DFT results

cesium chromium fluoride Cs₂CrF₆, (110) slab, t ≈ 13 Å, outermost F atoms replaced with Br by HSE12 => magnetization M 0.26 Bohr magnetons per atom
rhodium palladium arsenide RhPd₃As₈ (R-3, No. 148), Pt substitutional on Pd, 1 in every 6 substituted by hybrid DFT (HSE06) => substitutional energy -0.70 eV
W3Ru3Pt2 (Pmmm), neutral Ru-on-W antisite (next to 4 Pt, 4 Ru and 4 W), 32-atom cell by DFT (r2SCAN) => average DOS within approximately ±0.4 eV of the Fermi level 0.589 states/eV per atom
Ge₃AsP₂ (C2/m, No. 12), free-standing 2D crystal, 2-layer stack by DFT (LDA) => electron affinity χ 4.30 eV
intermetallic Ir₄Pt₅ (I4/mmm, No. 139), neutral Pt vacancy (next to 6 Ir and 6 Pt), 27 atoms per supercell by rev-vdW-DF2 => average DOS within approximately ±0.4 eV of the Fermi level 1.307 states/eV per atom
intermetallic Au₂Ag₃, (0001) slab, t_film ≈ 12 Å, surface ∥ parent {111}_cubic by TASK => work function φ 4.16 eV
NbVMo₂Se₆Te₂ (Imm2, No. 44) by r²SCAN+D3(BJ) => magnetization M 0.16 Bohr magnetons per atom
intermetallic MgSc₆Ir₅ (C2/m, No. 12), Pt substitutional on Ir (site 1 of 3), 1 in every 10 substituted by HSE03 => average DOS within approximately ±0.4 eV of the Fermi level 0.267 states/eV per atom
calcium indium oxide Ca₃InO (Pm-3m, No. 221) by r²SCAN+D3(BJ) => theoretical bandgap energy 0.00 eV
NbNi₂Te₂Se (P-1, No. 2), neutral Se-on-Nb antisite, 36-atom cell, μi = μi(pure element) by PET-OMat-S (machine-learned potential) (remark: doubtful: it includes the strain energy of another functional's geometry) => ΔEf 2.78 eV
(110)-oriented intermetallic TaRu₃Al₂ surface (P4/mmm, No. 123), t_film = 4.3 Å by PET-MAD-S 1.6 (machine-learned potential) => specific surface energy 2.63 J m-2
ScGeNbO6 (P42nm), neutral Ge vacancy, 36-atom cell, from the pure elements by DFT (PBEsol) (remark: doubtful: the cell isn't fully relaxed) => ΔEf 11.02 eV
CdZnO2 (Pna21), (010) surface, 6.9 Å film by DFT (LDA) (remark: doubtful: it includes the strain energy of another functional's geometry) => specific surface energy 1.07 J m-2
(110)-oriented KIn₂ClBr₂ surface (I4/mmm, No. 139), t_film = 6.4 Å by DFT (r2SCAN) => specific surface energy 0.05 J m-2
Ti₉Zn₃C₂N (P-3m1, No. 164) by DFT (LDA) => average DOS within approximately ±0.4 eV of the Fermi level 0.654 states/eV per atom
intermetallic NbMoCo₈Al₂ (P3m1, No. 156), neutral Co vacancy (site 1 of 4), 36 atoms per supercell by DFT (PBEsol) (remark: doubtful) => average DOS within approximately ±0.4 eV of the Fermi level 1.312 states/eV per atom, DOS spin polarization near EF -3.52 %, total magnetization of the cell 2.966 μ_B, largest local magnetic moment (spin contribution) 1.079 μ_B